{"formula": "HfCaN2", "sg": "R-3m, #166", "xc": "HSE06", "calculated smallest direct gap [eV]": 2.31, "calculated band gap with SOC [eV]": 1.39}
{"formula": "Ca3BeON2", "sg": "P4/mmm", "xc": "HSE06", "calculated smallest direct gap [eV]": 2.38, "theoretical density [g/cm³]": 2.89, "formation energy with respect to competing phases [meV per atom]": 10}